First-principles data

r²SCAN+U run on LaBi₃Mn₈O₂₀ [Pm, No. 6] finished: net magnetic moment μ = 0.00 μB per atom
DFT-r2SCAN run on ScNbO₄ [Cmmm, No. 65] finished: formation energy relative to the convex hull = 58 meV/atom, crystal binding energy relative to isolated atoms = 6.94 eV atom⁻¹, crystal density = 4.71 g/cm^3
DFT-r2SCAN run on Er₂Co₂Al [Immm, No. 71] finished: Al quadrupolar coupling magnitude = 9.78 MHz, frequency of the uppermost Al NQR line = 2.68 MHz
DFT-r2SCAN run on Cu₅Ge₂ [Cmcm, No. 63] finished: unscreened Drude plasma energy = 7.31 eV, lowest bare plasma energy over all polarisations = 5.97 eV, lowest plasmon energy ħω_pl = 16.31 eV, plasmonic quality factor −ε_1/ε_2 at 633 nm = 2.0, α_s (opaque sample) = 21 %, daylight transmittance of a 10 nm film = 39 %
DFT-r2SCAN run on ScFePt2 [P4/mmm] finished: largest magnetic moment from the spin density integrated over an atomic sphere = 3.05 μB
DFT-r2SCAN run on In₂Hf₃S₆ [C2/m, No. 12] finished: dip position in the reflection spectrum = 600 nm, reflectivity at the dip = 23 %
r²SCAN+rVV10 run on CsLaTe2 [P63/mmc] finished: closest La–Te contact distance = 3.25 Å, closest Cs–Te contact distance = 3.81 Å
DFT-r2SCAN run on SrGa2(P2O7)2 [P-1] finished: mean Bader charge on strontium atoms = 1.72 e, mean Bader charge on gallium atoms = 2.14 e, mean Bader charge on phosphorus atoms = 3.89 e, mean Bader charge on oxygen atoms = -1.54 e
DFT-r2SCAN run on IrAsO₄ [I4₁md, No. 109] finished: mean Bader atomic volume of iridium = 12.8 Å3, mean Bader atomic volume of arsenic = 6.9 Å3, mean Bader atomic volume of oxygen = 10.5 Å3
DFT-r2SCAN run on Sr2ZnGeN [P21/m] finished: closest Zn–N contact distance = 1.90 Å, closest Zn–Ge contact distance = 2.49 Å, closest Sr–N contact distance = 2.55 Å
DFT-r2SCAN run on La6InSn2 [P-62m] finished: modulus of elasticity in shear = 18.3 GPa, Young modulus = 48.2 GPa, negative ratio of transverse to axial strain = 0.32, crystal density = 6.27 g/cm^3, bulk modulus = 43.8 GPa, elastic anisotropy (universal index) = 0.07
DFT-r2SCAN run on FePd9Bi2 [P4/mmm] finished: volume magnetization μ_0M = 0.26 T, degree of spin polarisation at the Fermi energy = -62 %